First-principles data

* alpha-Al2O3 (R-3c), Cl_O–O_i pair, 0 charge state, S = 1/2, symmetry close to C1: HSE06 (remark: this charge is never the stable one) total aluminum spin population -0.02 electrons, total chlorine spin population 0.00 electrons, total oxygen spin population 1.02 electrons
* wurtzite AlN (P63mc), Si_Al–Zr_Al pair, spin-1 center in the 0 charge state, symmetry close to C1: DD-PBE0 on HSE06 geometries total aluminum spin population 0.43 electrons, total nitrogen spin population 0.49 electrons, total silicon spin population 0.03 electrons, total zirconium spin population 1.06 electrons
* argutite (GeO2), Al_Ge–Al_Ge pair, q = 0, S = 1, approx. Cs point group: HSE06 total aluminum spin population -0.02 electrons, total germanium spin population -0.03 electrons, total oxygen spin population 2.05 electrons
* HfZrO4 (Pc), Al_Hf–La_Zr pair, polar orthorhombic phase, alternating Hf/Zr (001) layers, charge state -1, S = 1/2, approximately C1 symmetry: PBEsol on HSE06 geometries (remark: this charge is never the stable one) total aluminum spin population 0.00 electrons, total hafnium spin population 0.00 electrons, total lanthanum spin population 0.01 electrons, total oxygen spin population 1.00 electrons, total zirconium spin population -0.01 electrons
* monoclinic ZrO2, Al_Zr–Ta_Zr pair, +1 charge state, S = 1/2, symmetry close to C1: r2SCAN on HSE06 geometries (remark: a lower, rearranged state exists) total aluminum spin population -0.01 electrons, total oxygen spin population 1.04 electrons, total tantalum spin population 0.00 electrons, total zirconium spin population -0.03 electrons
* β-SiC, Al_Si–B_Si pair, polytype 3C, defect charge -1, total spin 1/2, point group close to Cs: HSE06 total aluminum spin population 0.06 electrons, total boron spin population 0.01 electrons, total carbon spin population 0.89 electrons, total silicon spin population 0.04 electrons
* monoclinic HfO2 (P21/c), Al_Hf–Ti_Hf pair, 0 charge state, S = 1/2, symmetry close to C1: HSE06 (remark: a lower, rearranged state exists) total aluminum spin population -0.01 electrons, total hafnium spin population -0.01 electrons, total oxygen spin population 1.04 electrons, total titanium spin population -0.02 electrons